First-principles data

Calculations on the (001) surface of PdAg2 in Pnma, No. 62 (film thickness 9.1 Å) with BEEF-vdW (remark: doubtful) yield a WF of 4.73 eV.
Calculations on a (010) film of copper indium sulfide (thickness ≈ 8 Å, indices referred to the ordered cell, O substituted for the outermost S) with GGA-PBEsol yield a theoretical band gap of 0.38 eV.
With HSE, we obtain for the (010) surface of Nb2VSe4 in C2/m, No. 12 (film thickness 3.4 Å) (remark: not the ground state) an ionization potential (IP) of 5.09 eV.
Calculations on a Si-on-As substitution (Si_As) (next to 4 Ga) in InGa2P2As in Pmm2, No. 25 (1 of 4 replaced) with HSE (remark: doubtful: it includes the strain energy of another functional's geometry) yield an energy of substitution of 2.03 eV.
With r²SCAN, we obtain for a neutral Mn-on-Co antisite defect (Mn_Co) in MnCo3Se4 in P-43m, No. 215 (periodic cell with 32 atoms) an electronic density of states near the Fermi level (within about 0.4 eV) of 0.628 states/eV per atom, a spin polarisation of the electronic states near the Fermi level of -4.02 %, a net spin magnetization integrated over the cell of 53.4 μ_B and a maximum spin magnetic moment on a single atom of 4.458 μ_B.
Calculations on In2Sb2Se3Te3 in C2/m with r2SCAN+D4+SOC (remark: doubtful: it includes the strain energy of another functional's geometry) yield a formation energy of -0.32 eV per atom.
With r2SCAN+rVV10, we obtain for a neutral Al-on-Co antisite defect (Al_Co) (next to 7 Al and 1 Ti) in TiCo6Al5 in Cmmm, No. 65 (36-atom supercell, elemental reference states) (remark: doubtful: it includes the strain energy of another functional's geometry) a defect formation energy of 0.68 eV.
With PET-OMat-S (machine-learned potential), we obtain for TaFeIr6 in Pmma, No. 51 (remark: not the ground state) a V/N of 14.6 Å³/atom.